Fe15Ga2Y2 (R-3m, No. 166)
functional: DFT-PBE
largest local spin magnetic moment μ_spin: 2.200 μ_B